otherwise hydrogen-covered silicon (110) surface, reaction Si2H6(g) → Si2H5* + H* (dissociative adsorption) at two top atoms that surface each other across a trough (bare Si and bare Si), surface cell area 1.25 nm²
functional: transition-state theory on rev-vdW-DF2//r²SCAN+rVV10
remark: r2SCAN+rVV10 missed its lab check on barriers; a barrierless path may exist
log₁₀ of the rate of crossing the barrier from the gas, per free site, in s⁻¹, at p = 1 Torr and T = 400 °C: 4.2
log₁₀ of the rate of crossing the barrier from the gas, per free site, in s⁻¹, at p = 1 Torr and T = 600 °C: 3.9
log₁₀ of the rate of crossing the barrier from the gas, per free site, in s⁻¹, at p = 1 Torr and T = 800 °C: 3.8
log₁₀ of the rate of crossing the barrier from the gas, per free site, in s⁻¹, at p = 1 Torr and T = 1000 °C: 3.7